Calculated properties

When an O atom (bonded to 2 In and 2 Zn; 3.81 Å from the defect) at an O vacancy (charge 0; the missing O was bonded to 2 In and 2 Zn; nearest metals In at 1.5 Å, Zn at 1.9 Å, In at 2.6 Å, Zn at 3.0 Å and Zn at 3.0 Å) in amorphous oxide of In and Zn in the atomic ratio 1:2 is calculated with r2SCAN (remark: not checked against measurements; a learned potential made the glass; with the core hole its sign may differ), the O 1s XPS binding energy shift (initial-state approximation) referenced to the mean of all O sites in the defect-free film is 0.02 eV and the initial-state chemical shift of the O 1s XPS binding energy from the same atom's defect-free value is -0.08 eV.
When Gd,Sc-codoped m-Hf₀.₅Zr₀.₅O₂ (P21/c), 6.25% Gd and 6.25% Sc per cation site, compensating V_O on 3.12% of O sites (no applied stress, one SQS realization with cell contents Hf₁₄Zr₁₄Gd₂Sc₂O₆₂) is calculated with r2SCAN+rVV10 (remark: not checked against measurements), the orientationally averaged ε∞ is 4.60.
When Gd-Ta co-doped m-HfO₂ (P21/c), 12.5 cat% Gd and 12.5 cat% Ta (no applied stress, one SQS realization with cell contents Hf₂₄Gd₄Ta₄O₆₄) is calculated with r2SCAN+rVV10, the mean Born effective charge on Gd atoms is 3.97 e, the mean Born effective charge on Hf atoms is 5.18 e, the mean Born effective charge on Ta atoms is 6.21 e and the mean Born effective charge on O atoms is -2.58 e.
When initially bare amorphous InGaZnO4, after adsorbing 6.0 HCl per nm² (1.16 nm² cell) is calculated with r2SCAN+rVV10 (remark: a rebuilt layer, which a real surface needn't reach; from a provisional projection; one patch of a glass that a learned potential made), the mean ICOHP per H-O bond, added H with 1 O neighbors is -8.99 eV and the ICOBI_avg (H–O) for added H with 1 H–O bonds is 0.73.
When the PbF + F⁺ + 2e⁻ channel in the electron ionization of gas-phase PbF₂ is calculated with PBE0-D3(BJ)//ωB97X-D3(BJ) (remark: not checked against measurements), the thermodynamic threshold energy at 0 K is 21.76 eV.
When the surface obtained by adsorbing 7.5 HCl per nm² on bare a-HfO₂ (lateral cell area of 1.20 nm²) is calculated with r2SCAN+rVV10 (remark: a rebuilt layer, which a real surface needn't reach; one patch of a glass that a learned potential made), the no. of broken back bonds (whole cell) is 9.
When the dissociation of adsorbed Rh(C₂H₅)Cl₂ into adsorbed Rh(C₂H₄)Cl₂ and H on Rh(111) is calculated with harmonic transition-state theory on rev-vdW-DF2 (remark: this method missed its lab check on barriers), the log10(kf/s⁻¹) at 200 °C is 8.2, the log10(kf/s⁻¹) at 300 °C is 9.0, the log10(kf/s⁻¹) at 400 °C is 9.6 and the log10 of the reverse reaction rate per site in s⁻¹ at unit coverages and 300 °C is 5.1.
We ran ωB97M-V//r2SCAN+rVV10 on EtNH2 adsorbed on α-quartz SiO2(0001) with 9.7 geminal silanols per nm² (molecular adsorption, coverage 0.70 nm⁻²) (remark: the same calculation in r2SCAN+rVV10 missed its lab check) and found that its adsorption energy, defined as E(adsorbate/surface) − E(surface) − E(free adsorbate) is -0.68 eV.